First-principles data

AuGe4P2 (C2/m, no. 12) by r2SCAN -> volume 19.9 A^3/atom
ZnHgSSe (P3m1, no. 156) by HSE06 -> volume 24.5 A^3/atom
CsPbIBr2 (Cmc21) by AM05 -> volume 41.8 A^3/atom
BaRhO6I (P312, no. 149) by vdW-DF -> volume 16.9 A^3/atom